Computed values

the elementary step cyclo[CCHCHCHCHCH]* → cyclo[CCCHCHCHCH]* + H* on the Ru(0001) surface was studied in r2SCAN+rVV10//rev-vdW-DF2 (remark: not checked against measurements), where its reaction energy (each species adsorbed separately) equals 0.50 eV.

the loss of one Br atom from adsorbed SiBr(CH3)3 to the Mo(110) surface, leaving Si(CH3)3* and Br* was studied in optB88-vdW//rev-vdW-DF2 (remark: not checked against measurements), where its reaction energy (each species adsorbed separately) equals -1.60 eV.